DFT results

TS2 structure on the Al–Sb cleavage pathway of AlCl2(H2O)-SbH2 (a molecular model of AlSb) reacting with H3PO4 in water, 3 further explicit waters, etchant at 1 mol/L, a path on which the metal first binds the new group; at this point: Al-Sb breaks and 2 H transfers
functional: B3LYP-D4/C-PCM
distance between the central Al and the leaving Sb: 2.804 angstrom
imaginary frequency (absolute value): 1189 1/cm